First-principles data

At the r2SCAN+U level, Pt3Cu2O8 (C2/m) shows an electrons per atom (filled shells, Cu 3d) of 9.2, a band centre from the valence band top (filled shells, Cu 3d) of -4.51 eV, an electrons per atom (filled shells, Pt 5d) of 7.6, a band centre from the valence band top (filled shells, Pt 5d) of -4.32 eV, an electrons per atom (filled shells, O 2p) of 4.9 and a band centre from the valence band top (filled shells, O 2p) of -4.64 eV.
At the r2SCAN level, Y6C2AsS3 (C2/m) shows a calculated band gap of 0.00 eV.
According to r2SCAN, SmH3 (P-3c1) has a shear modulus of 52.7 GPa, a Young's modulus of 129 GPa, a Poisson ratio of 0.22, a density of 6.08 g/cm³, a hydrostatic bulk modulus of 76.4 GPa and a universal anisotropy index of 0.69. In the lab, SmH3 (hcp) shows a bulk modulus of 70 GPa (pressure derivative fixed at 4, X-ray compression). In the lab, SmH3 (hexagonal, P-3c1) shows a density of 6.06 g/cm³.
At the r2SCAN level, WNi12In3 (P4/mmm) shows a plasma frequency of 2.13 eV, a rms Fermi velocity of 2.25 ×10⁵ m/s, a resistivity times mean free path of 30.8 ×10⁻¹⁶ Ω m², a lowest plasma frequency of 1.33 eV, a highest plasma frequency of 2.43 eV and a resistivity times mean free path along best axis of 23.8 ×10⁻¹⁶ Ω m².